When neutral La_Pd (site 3 of 3) in Ca3La3Pd4 in C2, #5 (30-atom supercell, referenced to the pure elements) is calculated with hybrid DFT (HSE06) (remark: doubtful: it includes the strain energy of another functional's geometry), the formation energy is 3.3 eV.

When neutral V_Si (14-fold site) in Ti3TaGe2Si6 in C222, #21 (24-atom supercell, referenced to the pure elements) is calculated with hybrid DFT (HSE06) (remark: doubtful: it includes the strain energy of another functional's geometry), the formation energy is 2.5 eV.

We ran AM05 on neutral V_Mg (next to 12 Mg) in Mg14CuAl in P-6m2, #187 (48-atom supercell, referenced to the pure elements) (remark: doubtful: it includes the strain energy of another functional's geometry) and found that its formation energy is 0.9 eV.

When neutral V_Sr in Sr2Pd6BSi in C2/m, #12 (30-atom supercell, referenced to the pure elements) is calculated with MACE-MPA-0 (machine-learned potential), the formation energy is 3.3 eV.